[G0W0 from r²SCAN (with r²SCAN's spin-orbit coupling added)] rubidium scandium oxide (RbScO2) [P6_3/mmc, #194]: computed min. direct gap (G0W0, incl. SOC) = 6.45 eV, computed difference between the direct and fundamental band gaps (G0W0+SOC) = 0.48 eV
[G0W0 from r²SCAN (with r²SCAN's spin-orbit coupling added)] calcium magnesium tin telluride (Ca3MgSnTe5) [R3m, #160]: computed min. direct gap (G0W0, incl. SOC) = 1.95 eV, computed difference between the direct and fundamental band gaps (G0W0+SOC) = 0.00 eV
[G0W0 from r²SCAN (with r²SCAN's spin-orbit coupling added)] cesium aluminum oxide (Cs3AlO3) [C2/m, #12]: computed min. direct gap (G0W0, incl. SOC) = 5.24 eV, computed difference between the direct and fundamental band gaps (G0W0+SOC) = 0.14 eV
[G0W0 from r²SCAN (with r²SCAN's spin-orbit coupling added)] yttrium aluminum telluride (YAl3Te6) [P2/m, #10]: computed min. direct gap (G0W0, incl. SOC) = 1.89 eV, computed difference between the direct and fundamental band gaps (G0W0+SOC) = 0.00 eV
[G0W0 from r²SCAN (with r²SCAN's spin-orbit coupling added)] Tl2HgSiS4 [I-42m, #121]: computed min. direct gap (G0W0, incl. SOC) = 2.03 eV, computed difference between the direct and fundamental band gaps (G0W0+SOC) = 0.04 eV
[G0W0 from r²SCAN (with r²SCAN's spin-orbit coupling added)] Ba2PdO3 [Immm]: computed min. direct gap (G0W0, incl. SOC) = 2.29 eV, computed difference between the direct and fundamental band gaps (G0W0+SOC) = 0.59 eV
[G0W0 from r²SCAN (with r²SCAN's spin-orbit coupling added)] Sn(SeO4)2 [P-3, #147]: computed min. direct gap (G0W0, incl. SOC) = 5.30 eV, computed difference between the direct and fundamental band gaps (G0W0+SOC) = 0.20 eV
[G0W0 from r²SCAN (with r²SCAN's spin-orbit coupling added)] mercury cadmium oxide (HgCd2O3) [R-3m, #166]: computed min. direct gap (G0W0, incl. SOC) = 1.47 eV, computed difference between the direct and fundamental band gaps (G0W0+SOC) = 0.15 eV
[G0W0 from r²SCAN (with r²SCAN's spin-orbit coupling added)] KIn3As2Se2 [I-4m2]: computed min. direct gap (G0W0, incl. SOC) = 1.20 eV, computed difference between the direct and fundamental band gaps (G0W0+SOC) = 0.03 eV
[G0W0 from r²SCAN (with r²SCAN's spin-orbit coupling added)] BiRuS [P21/c]: computed min. direct gap (G0W0, incl. SOC) = 0.66 eV, computed difference between the direct and fundamental band gaps (G0W0+SOC) = 0.02 eV
[G0W0 from r²SCAN (with r²SCAN's spin-orbit coupling added)] Zn2As2O7 [C2/c]: computed min. direct gap (G0W0, incl. SOC) = 5.08 eV, computed difference between the direct and fundamental band gaps (G0W0+SOC) = 0.00 eV
[G0W0 from r²SCAN (with r²SCAN's spin-orbit coupling added)] BiInO2F2 [P2/c]: computed min. direct gap (G0W0, incl. SOC) = 4.20 eV, computed difference between the direct and fundamental band gaps (G0W0+SOC) = 0.03 eV